| Crystal | Symmetry | Case | Method | Result |
|---|---|---|---|---|
| Br1 I5 Tl2 V1 | I4mm, #107 | - | GGA-PBEsol | largest spin moment on one atom 1.230 μB |
| Cl4 Cu2 Mg1 | Fmm2, #42 | - | HSE | calculated band gap 3.49 eV |
| Ag1 In1 Mn1 Te3 | Cm, #8 | ↑↑↓ | PBEsol+U | magnetic moment 0.28 μB/atom |
| Ti7Ni6 | R-3m | - | PET-OMat-S (machine-learned potential) | bulk modulus 146 GPa |